Simulation summary

formula & symmetry & case & functional & remark & result \\
\hline
Hf4AuZn3 & Pmm2, No. 25 & neutral Au self-interstitial, relative to the pure elements, supercell of 32 atoms & r²SCAN & doubtful: a label or description may not fit the structure that was computed & E_f 0.81 eV \\
LaTaN2O & Pmc2_1, No. 26 & P-for-N substitution (4-fold site), 1 in every 16 substituted & r²SCAN & - & cell parameter a 8.341 Å; b lattice parameter 5.722 Å; lattice parameter c 5.749 Å; mean distance between the dopant and its 2 nearest neighbours 2.372 Å; change in average atomic volume 2.936 % \\
Ti5NbRu6 & Immm, No. 71 & neutral N at an interstitial site, relative to the pure elements, supercell of 24 atoms & r2SCAN+D3(BJ) & - & E_f -0.42 eV \\
MgSc3Ir2 & P4/mmm, No. 123 & - & r2SCAN+SOC & - & near-Fermi-level density of states (DOS, window half-width ≈ 0.4 eV) 0.455 states/eV per atom \\
PtCu3 (100) surface & I4/mmm, No. 139 & 7.4 Å thick film & DFT-LDA & - & near-Fermi-level density of states (DOS, window half-width ≈ 0.2 eV) 0.384 states/eV per atom \\
Y2RuIr3Ga4 & P-4m2, No. 115 & - & r²SCAN & - & near-Fermi-level density of states (DOS, window half-width ≈ 0.4 eV) 0.468 states/eV per atom \\
TiRhZn & P-3m1, No. 164 & - & PET-MAD-S 1.6 (machine-learned potential) & - & formation energy -0.64 eV/atom \\
Au6Ag5Ge & C2/m & - & HSE12s & - & calculated band-gap energy 0.00 eV \\
Mg3Cd4S6Se & Cm, No. 8 & As-for-S substitution (site 2 of 6), 1 in every 12 substituted & r2SCAN+D3(BJ) & - & total magnetic moment per cell 1 μB; max. atomic spin moment ms 0.438 μB \\
Ca3Ir2B (100) surface & C2/c, No. 15 & 9.0 Å thick film & r²SCAN & - & mean distance to the closest neighbouring atom 2.286 Å; vertical distance between the film's topmost and bottommost nuclei 7.695 Å; shortest interatomic distance d_min 1.893 Å \\
Si4C & C2/m & neutral Si vacancy (site 3 of 4), 30-atom cell & r²SCAN & - & mean outward displacement of first-shell atoms from the defect site -0.403 Å; maximum displacement of a host atom from its unrelaxed position 0.492 Å \\
WPt8 & I4/mmm, No. 139 & Ag-for-Pt substitution (next to 10 Pt and 2 W), 1 in every 24 substituted & GGA-PBEsol & - & substitutional energy 0.63 eV \\
FeNi2 & P-62m & Co substituting for Fe (site 1 of 2), 1 in 9 & r²SCAN & - & cell parameter a 6.821 Å; lattice parameter c 2.453 Å; mean distance between the dopant and its 11 nearest neighbours 2.421 Å; change in average atomic volume -0.363 % \\
Sr3Rh2Cu & R-3c, No. 167 & neutral Rh vacancy, calculated in a cell of 24 atoms & r²SCAN & - & maximum displacement of a host atom from its unrelaxed position 0.105 Å \\
Mn2CoO6 & C2/m, No. 12 & - & HSE & not the ground state & calculated band-gap energy 2.54 eV \\
Pd8SbSe2 (100) surface & C2/m, No. 12 & 13.9 Å thick film & r²SCAN & - & work function Φ 4.75 eV \\